DFT results

alpha-Al2O3 [R-3c], C on Al's site next to interstitial O, charge -1 by r2SCAN meta-GGA (remark: such values missed their lab check, which had only other elements) => initial-state Al 2p binding-energy shift from the perfect crystal (one atom 2.8 Å from the defect's centre) -0.36 eV, initial-state Al 2p binding-energy shift from the perfect crystal (one atom 2.9 Å from the defect's centre, the lower in value of 2 sorts there) -0.15 eV, initial-state Al 2p binding-energy shift from the perfect crystal (one atom 2.9 Å from the defect's centre, the higher in value of 2 sorts there) -0.04 eV, initial-state Al 2p binding-energy shift from the perfect crystal (one atom 3.0 Å from the defect's centre) -0.50 eV, initial-state Al 2p binding-energy shift from the perfect crystal (one atom 3.1 Å from the defect's centre) -0.93 eV, initial-state Al 2p binding-energy shift from the perfect crystal (one atom 3.2 Å from the defect's centre, the lower in value of 2 sorts there) -0.74 eV